DFT results

hexagonal PtCu<sub>2</sub>Ag (P-6m2)
functional: PET-OMAD-S (machine-learned potential)
elastic constant C44: 40.65 GPa
Poisson's ratio (Hill average): 0.347
longitudinal speed of sound in a polycrystal: 4.271 km/s
transverse speed of sound in a polycrystal: 2.067 km/s
elastic Debye temperature: 288.5 K

tetragonal RbHCl<sub>2</sub> (I4/mcm)
functional: LDA
remark: doubtful
hole mass (harmonic mean over directions): 1.502 m_e